DFT results

## RbMgIrCl6 [P312]
HSE results
calculated smallest direct gap: 3.893 eV

## γ-caesium lead iodide(0 1 0) slab, 9.5 Å film
HSE12 results
calculated smallest direct gap: 3.838 eV

## orthorhombic BaMgS₂(0 0 1) slab [Pmmn], 9.4 Å film
HISS results
calculated smallest direct gap: 3.630 eV

## ScTaO4 [P2/m]
GGA-PBEsol results
calculated smallest direct gap: 3.545 eV

## orthorhombic YCuO₃(1 0 0) slab [Pnma], 12.4 Å film
TASK results
calculated smallest direct gap: 0.521 eV

## rhombohedral caesium tribromide [R-3m]
HSE results
calculated smallest direct gap: 3.467 eV

## monoclinic CdZn₂Se₃(0 1 0) slab [Cc], 12.3 Å film
GGA-PBEsol results
calculated smallest direct gap: 1.454 eV

## trigonal AlGeO₃(11-20) slab [P-31m], 9.7 Å film
GGA-PBEsol results
calculated smallest direct gap: 2.317 eV